amorphous HfO2 with 6.7×10¹⁴ OH/cm², reaction [C6H4N3]* + HfCp(NMe2)3 → NMe2* + [C6H4N3]Hf(C5H5)(NMe2)2* (HfCp(NMe2)3 = (cyclopentadienyl)tris(dimethylamido)hafnium) at a full inhibitor layer of benzotriazole (bound by benzotriazole + OH* → C6H4N3* + H2O; 4.2 per nm²), slab cell with a surface area of 1.19 nm² / r²SCAN+rVV10 (remark: not checked against measurements; a product has no bond to the surface, and might desorb; one patch of a glass that a learned potential made) / energy change of reaction from isolated reactants to adsorbed products: -0.65 eV